DFT results

Formula  Space group  System  Functional  Remark  Maximum zone-center phonon frequency (no LO-TO splitting) [1/cm]
ordered Sc0.25In0.75N  Pm-3m  -  GGA-PBE  without LO-TO splitting  471
MgO4Se  Cmcm  -  GGA-PBE  without LO-TO splitting  917
Al5Ta3W2  P4/mmm  -  MACE-MPA-0 (machine-learned potential)  without LO-TO splitting  287
In2NP  Pmc2_1  +1% strain applied along the [100] axis  GGA-PBEsol  without LO-TO splitting  512